Calculated properties

Nb12Ge3Sb (space group Fm-3, cubic) by DFT (r2SCAN) → logarithmic mean energy of the phonons that couple in r2SCAN 17.0 meV, London penetration depth without defects in r2SCAN 103 nm, coherence length without defects in r2SCAN 4 nm, spread of the superconducting gap over the Fermi surface in r2SCAN 32 %, product of λ and the phonons' mean square energy in r2SCAN 548 meV²
BaCuInSe3 (space group Cmcm, orthorhombic), gap: HSE06, wavelength: 589, thickness: 500 by r2SCAN with independent particles and HSE06's gap, where absorption reaches 1 per μm → photon energy at which absorption reaches 1 per μm 0.91 eV